DFT results

r²SCAN run on diffusion of the pair of substitutional Cl and a vacancy on Co sites along the coincidence interface of Si-terminated CoSi2(111) with β-Si3N4(0001), 4:1 coincidence cell, rotation angle 0°, Si₃N₄ strained by -1.2% and -1.2% (remark: this method missed its lab check; an idealized interface; depends on the coverage, as the cell is narrow) finished: ΔE_seg (reference: same defect in bulk CoSi₂, negative = segregation favored) = -1.38 eV